a-InGaZnO (In:Ga:Zn = 3:2:1), O atom (bonded to 2 In and 1 Zn; 3.59 Å from the defect) at an O vacancy (charge 0; the missing O was bonded to 1 In, 2 Ga and 1 Zn; nearest metals In at 1.6 Å, Ga at 1.6 Å, Ga at 2.7 Å, Zn at 3.1 Å and Ga at 3.2 Å) / LAK on r²SCAN geometries (remark: such values missed their lab check; a learned potential made the glass; the structure isn't a minimum in HSE06) / NQCC C_Q for ¹⁷O: 4.62 MHz
amorphous Ga₂O₃, O atom (bonded to 2 Ga; 3.75 Å from the defect) at an O vacancy (charge 0; the missing O was bonded to 3 Ga; nearest metals Ga at 1.4 Å, Ga at 1.7 Å, Ga at 2.3 Å, Ga at 3.3 Å and Ga at 3.4 Å) / HSE06 on r²SCAN geometries (remark: such values missed their lab check; a learned potential made the glass; includes a lasting rearrangement of the glass) / NQCC C_Q for ¹⁷O: 5.96 MHz